Calculated properties

Calculations on K5NaSb2 (space group P3m1) with rev-vdW-DF2 (remark: doubtful: it includes the strain energy of another functional's geometry) yield a formation energy referenced to the P63/mmc phases of Na3Sb and K3Sb of 19.83 meV per atom.